Computed values

crystal  system  theory  remark  intrinsic-atomic-orbital (IAO) charge of O (ground state) [e]
amorphous Al2O3 on the (001) surface of bixbyite In2O3  O atom (bonded to 3 Al at 1.82 to 1.93 Å; 2.8 Å from the defect's centre; 4.6 Å into the amorphous Al2O3 from the interface) at an O vacancy (charge 0; 1.9 Å into the amorphous Al2O3 from the interface) in a stack  hybrid DFT (HSE06)  one small model of the interface  -0.88
a-La2O3 on a-HfO2  O atom (bonded to 4 La at 2.27 to 2.55 Å; 4.4 Å from the defect's centre; 5.0 Å into the amorphous La2O3 from the interface) at an O vacancy (charge 0; 3.5 Å into the amorphous La2O3 from the interface) in a stack  hybrid DFT (HSE06)  one small model of the interface; includes a wider rearrangement of the stack; atoms move off their sites; the atoms were relaxed in a higher electronic state  -0.70
nitrided Si(001)/SiO2 stack  O atom (bonded to 2 Si at 1.64 to 1.65 Å with an angle of 127°; 2.8 Å from the defect's centre; 1.9 Å into the amorphous SiO2 from the interface) at a Si dangling bond (backed by three Si) with added OH (charge 0; 0.1 Å into the Si from the interface) in a stack  hybrid DFT (HSE06)  one small model of the interface  -0.91
HfO2 layer on the (0001) surface of GaN  O atom (bonded to 2 Hf at 1.90 to 1.94 Å with an angle of 142°; 0.8 Å from the defect's centre; 2.4 Å into the amorphous HfO2 from the interface at the Ga face (0001) of GaN) at an O vacancy (charge 0; 2.5 Å into the amorphous HfO2 from the interface at the Ga face (0001) of GaN) in a stack  hybrid DFT (HSE06)  one small model of the interface; atoms move off their sites  -0.67
Al2O3 on GaN(0001)  O atom (bonded to 3 Al at 1.72 to 1.91 Å; 4.0 Å from the defect's centre; 3.4 Å into the amorphous Al2O3 from the interface at the N face (000-1) of GaN) at interstitial H (charge -1; 5.2 Å into the amorphous Al2O3 from the interface at the Ga face (0001) of GaN) in a stack  hybrid DFT (HSE06)  one small model of the interface; the glass has partly ordered; atoms move off their sites  -0.89
a-ZrO2 on a-Al2O3  O atom (bonded to 1 Al at 1.86 Å and 2 Zr at 2.09 to 2.14 Å; 0.3 Å from the defect's centre; 0.1 Å into the amorphous ZrO2 from the interface) at an O vacancy (charge +2; 0.1 Å into the amorphous Al2O3 from the interface) in a stack  hybrid DFT (HSE06)  one small model of the interface; includes a wider rearrangement of the stack; atoms move off their sites; the defect has rebonded away from its first site  -0.84
monoclinic HfO2(001)/amorphous SiO2 stack  O atom (bonded to 1 Si at 1.59 Å and 1 Hf at 1.99 Å with an angle of 141°; 4.6 Å from the defect's centre; 1.3 Å into the amorphous SiO2 from the interface) at an O vacancy (charge -1; spin moment 1 μB; 0.6 Å into the amorphous SiO2 from the interface) in a stack  hybrid DFT (HSE06)  one small model of the interface  -0.85
overlayer of Al2O3 on (001)-oriented In0.5Ga0.5As terminated by cations  O atom (bonded to 2 Al at 1.74 Å and 1 In at 2.17 Å; 3.9 Å from the defect's centre; 1.3 Å into the amorphous Al2O3 from the interface) at a Ga dangling bond (backed by two As and one O) with added Cl (charge 0; 0.1 Å into the In0.5Ga0.5As from the interface) in a stack  hybrid DFT (HSE06)  one small model of the interface; the alloy is an ordered stand-in  -0.90
a-HfO2 on monolayer WS2  O atom (bonded to 4 Hf at 2.02 to 2.71 Å; 2.3 Å from the defect's centre; 4.8 Å into the amorphous HfO2 from the interface) at an O vacancy (charge 0; 5.2 Å into the amorphous HfO2 from the interface) in a stack  HSE06 on HSE06+D3(BJ) geometries  one small model of the interface  -0.75
HfO2 on Si(110) with an interfacial SiO2 layer  O atom (bonded to 2 Si at 1.62 to 1.65 Å with an angle of 140°; 4.4 Å from the defect's centre; 0.6 Å into the amorphous SiO2 from the Si/SiO2 interface at the channel's lower face) at interstitial H (charge -1; 0.6 Å into the amorphous SiO2 from the SiO2/HfO2 interface nearest the channel's lower face) in a stack  hybrid DFT (HSE06)  one small model of the interface  -0.89
SiO2 on Si0.5Ge0.5(001) strained to Si  O atom (bonded to 2 Si at 1.61 to 1.67 Å with an angle of 131°; 3.1 Å from the defect's centre; 1.5 Å into the amorphous SiO2 from the interface) at a Si dangling bond (backed by two Si and one Ge, a centre of the Pb family) (charge -1; 0.7 Å into the Si0.5Ge0.5 from the interface) in a stack  hybrid DFT (HSE06)  one small model of the interface; the alloy is an ordered stand-in  -0.92
a-HfO2 on a-InGaZn4O7  O atom (bonded to 3 Zn at 1.98 to 2.08 Å and 1 In at 2.15 Å; 2.9 Å from the defect's centre; 5.7 Å into the amorphous InGaZn4O7 from the interface) at an O vacancy (charge 0; 5.5 Å into the amorphous InGaZn4O7 from the interface) in a stack  hybrid DFT (HSE06)  one small model of the interface  -1.20
a-HfO2 on monolayer WSe2  O atom (bonded to 2 Hf at 1.95 to 1.99 Å with an angle of 108°; 4.0 Å from the defect's centre; 0.8 Å into the amorphous HfO2 from the interface) at a Se vacancy with added 2 H (charge -1; spin moment 1 μB; 2.0 Å into the monolayer WSe2 from the interface) in a stack  HSE06 on HSE06+D3(BJ) geometries  one small model of the interface  -0.76
amorphous SiO2 on amorphous InGaZnO4 (model 2)  O atom (bonded to 2 Ga at 1.84 to 1.86 Å and 1 Zn at 2.06 Å; 2.6 Å from the defect's centre; 3.3 Å into the amorphous InGaZnO4 from the interface) at an O vacancy with 2 N in place of 2 O beside it (charge +5; spin moment 1 μB; 4.0 Å into the amorphous InGaZnO4 from the interface) in a stack  hybrid DFT (HSE06)  one small model of the interface; includes a wider rearrangement of the stack; an unsure alignment; atoms move off their sites; the defect has rebonded away from its first site  -0.89
a-Al2O3 on a-In3GaZn2O8  O atom (bonded to 3 Al at 1.79 to 1.86 Å; 2.5 Å from the defect's centre; 4.6 Å into the amorphous Al2O3 from the interface) at an O vacancy (charge 0; 3.3 Å into the amorphous Al2O3 from the interface) in a stack  hybrid DFT (HSE06)  one small model of the interface  -0.90